Computed values

formula, case, theory, remark, initial-state In 1s binding-energy shift (relative to its element's mean in the defect-free film) [eV], initial-state In 1s binding-energy shift (relative to the same atom without the defect) [eV]
amorphous InGaZnO4 of low density (5.24 g/cm³), "In atom (with a share of the trapped electrons; neighbours O at 2.10, 2.12, 2.16 and 2.27 Å; nearest metal In at 2.67 Å; 4.92 Å from the defect) at interstitial H (charge -1; as a hydroxyl; nearest metals Ga at 2.6 Å, In at 2.7 Å, In at 2.7 Å, In at 2.9 Å and Zn at 3.0 Å)", r2SCAN, "not checked against measurements; a learned potential made the glass; metals trap two of the electrons, and in HSE06 such forms are almost never as stable as charge +1; includes a lasting rearrangement of the glass; without the cell's charged background, about 0.2 eV higher per unit of positive charge; with the core hole its sign may differ", -0.12, 0.35